formula  space group  case  method  remark  result
Ti<sub>2</sub>ZnN MAX phase  -  Hg at the Zn position, 12.5% Hg substitution  r2SCAN+D3(BJ)-ATM  -  density of states within about 0.4 eV of the Fermi level 0.488 states/eV per atom
Li<sub>3</sub>SbNi<sub>2</sub>O<sub>6</sub>(010)  No. 12  slab thickness = 13.4 Å  r2SCAN+rVV10  -  surface energy 1.58 J/m2
KV<sub>3</sub>Sb<sub>5</sub> (potassium vanadium antimonide)  No. 191  -  DFT (LDA)  -  density of states within about 0.4 eV of the Fermi level 0.623 states/eV per atom
TaSn2S2Se4  P3m1  Cl substituting for S (next to 3 Ta), 1 in 8  rev-vdW-DF2  doubtful: the average over energy may be far from the value at the Fermi level itself, and can even change the other way  density of states within about 0.4 eV of the Fermi level 0.262 states/eV per atom